DFT results

- TaVO5 [P4/n], (100) surface, 3.4 Å film: MS1 (remark: doubtful: the cell's symmetry or starting geometry may have kept it from a lower structure) conduction band minimum below the vacuum level 5.9 eV
- BaAl2S4 (barium thioaluminate) [I422], (100) slab, t_film = 11.5 Å: r2SCAN+D4 conduction band minimum below the vacuum level 2.5 eV
- Li2BaGeO4 [I-42m], (100) surface, 10.8 Å film: HISS+SOC conduction band minimum below the vacuum level 2.2 eV
- K2NiF4 [I4/mmm], (001) surface, 6.5 Å film: DFT-r2SCAN (remark: not the ground state) conduction band minimum below the vacuum level 1.8 eV